Compound  Symmetry  System  Method  Remark  Result  experimental value
VCoSi  F-43m  (110) surface, 9.6 Å film  DFT (PBE)  -  E_surf 2.68 J/m²  -
ordered SnS₁.₅Se₀.₅  Imm2  neutral Sn-site vacancy (next to 5 S and 1 Se), 24-atom cell, μ_i = μ_i(pure element)  PBE+D3  doubtful: it includes the strain energy of another functional's geometry  defect formation energy 3.03 eV  -
CdO  F-43m  neutral O vacancy, 32-atom cell, O-rich  DFT (PBEsol)  -  defect formation energy 2.36 eV  -
6H-SZn(10-10) surface  P6₃mc  10.9 Å thick film  HSE06@PBE  -  calculated direct band gap 2.145 eV  bulk SZn (6H, P63mc): band gap 3.84 eV
O₅Pb₂S  C2/m  -  DFT (PBEsol)  -  directionally averaged hole effective mass (harmonic mean) 1.929 m0  -
Si₂TiV  Pmmm  neutral Ti-site vacancy, 32 atoms/cell  DFT (PBE)  -  mean outward relaxation of the nearest neighbours around the defect -0.079 angstrom; largest host-atom relaxation distance 0.130 angstrom  -
W4Ge3Si5  Amm2  neutral Si vacancy (next to 1 Ge, 4 Si and 5 W), 24-atom cell  r²SCAN+rVV10  -  D(E) averaged from about 0.4 eV below to about 0.4 eV above E_F 0.318 states/eV per atom  -
K2PtC2  P-3m1  (11-20) surface, 10.4 Å film  HSE06@PBE  -  calculated band gap E_g 1.45 eV  -